First-principles data

formula  space group  functional  remark  result
Cs₃VO₄ (cesium orthovanadate)  I4̄2m, no. 121  DFT (PBEsol)  -  orientationally averaged electronic relative permittivity εr,∞ 3.056; n_avg (long-wavelength limit, mean over directions) 1.748; ne − no 0.003
Cd6HfO8  Fm-3m  r2SCAN+D3(BJ)  doubtful  orientationally averaged electronic relative permittivity εr,∞ 4.946; n_avg (long-wavelength limit, mean over directions) 2.224